Computed values

Task: estimate the PBE result for the neutral O vacancy (site 4 of 6) in ordered Ga1.5Al0.5O3 [No. 8] (30-atom cell).
Answer: mean outward shift of the defect site's first shell of neighbours -0.025 Å and largest shift of a host atom 0.352 Å

Q: What does PBEsol give for the (100) face of NiCu [No. 12] (16.2 Å film)?
A: The mean distance to the nearest neighbour is 2.437 Å, the distance between the film's outermost nuclei is 14.24 Å and the shortest distance between two atoms is 2.397 Å.